Calculated properties

r2SCAN+D3(BJ) predicts that an Al-on-Zn substitution (site 3 of 3) in ScZn3InO6 in R3m (1 in 9) has a substitution energy of -2.65 eV.